Computed values

Compound  System  Theory  Remark  Emission FWHM at 0 K for electron capture in charge state +2 [eV]
monoclinic HfO2  Ru_Hf, total magnetic moment 2 μB for q = +2 and 3 μB for q = +1  HISS  a lower electronic state was found; such values missed their lab check  0.58